DFT results

Formula	Symmetry	Method	Remark	Result
MnFePdNi5 intermetallic	Amm2, orthorhombic	PET-OMat-S (machine-learned potential)	without LO-TO splitting	ω_max(Γ) 276 1/cm
lanthanum yttrium tantalum oxide (LaYTa2O8)	C2, monoclinic	SevenNet-l3i5 (machine-learned potential)	-	E_f -3.2 eV/atom
thortveitite-type Zn2V2O7	-	DFT (r2SCAN)	-	minimum first-shell distance around V 1.699 Å; maximum distance from V to its first-shell neighbors 1.755 Å
Mg2LiSc3In2	P-4m2	DFT (PBEsol)	-	average volume per atom 21 Å^3/atom